InGaZnO4 in the amorphous phase, interstitial H (charge 0; as H on metal; nearest metals Zn at 1.7 Å, In at 1.9 Å, Ga at 2.8 Å, Zn at 2.8 Å and In at 2.9 Å) | HSE06 hybrid DFT (remark: not checked against measurements; a learned potential made the glass; the structure isn't a minimum in HSE06) | energy relative to the mean of the two neighbouring charge states (positive if this form is never stable, counting only the hydride at -1) 2.24 eV